Compound & Symmetry & Functional & Remark & Formation energy from the elements [eV atom⁻¹] \\
\hline
GeSnC₂ & P3m1 & r²SCAN & doubtful: it includes the strain energy of another functional's geometry & 0.93 \\
NaLiAg2Se2 & P4mm & PBEsol & - & -0.60 \\
ZnSc₂TiO₆ & R3 & RPBE & - & -2.98 \\
Cs₂SnPbI₆ & P4/m & PBE & - & -1.13 \\